DFT results

With PBE+D3(BJ), we obtain for Hf2CS2 in I4/mmm, no. 139 an energy of formation of -0.9 eV/atom.
With DFT (PBE), we obtain for BaMn2As2 (barium manganese arsenide) in I4/mmm, no. 139 (remark: not the ground state) a volume of 20 Å³/atom.